Calculated properties

With PBEsol on HSE06 geometries, we obtain for a pair made of a substitutional carbon impurity at the oxygen site and a substitutional yttrium impurity at the hafnium site (C<sub>O</sub>–Y<sub>Hf</sub>) in monoclinic hafnium dioxide (charge +2, spin 1/2, on the O site with 3 Hf at a mean 2.08 Å, about C1 symmetry, nucleus: Hf with 7 O at 2.09 to 2.20 Å, 2.92 Å from the atom with the most spin) (remark: the isotropic part lacks core polarization) a Hf-177 isotropic HFCC of 22.3 MHz and a dipolar ¹⁷⁷Hf hyperfine coupling constant T (A∥ = a<sub>iso</sub> + 2T) of 2.49 MHz.